| Compound | Space group | System | Functional | Remark | Substitutional energy [eV] |
|---|---|---|---|---|---|
| KNaCu2Te2 | P-3m1 | Sb substituting for Te, 1 in 8 | DFT (LDA) | doubtful: it includes the strain energy of another functional's geometry | 1.12 |